Calculated properties

crystal	case	theory	remark	log10 of the probability of reaction per impinging gas molecule at 300 °C, provided the layer does not block it
bond-breaking step HCOOH* → COOH* + hydrogen adatom on molybdenum (321) with a preadsorbed C6H6 density of 1.2 nm⁻²	slab cell with a surface area of 1.67 nm²	harmonic transition-state theory on rev-vdW-DF2	this method missed its lab check on clean surfaces' barriers; any barrier to entering the layer is left out	0.0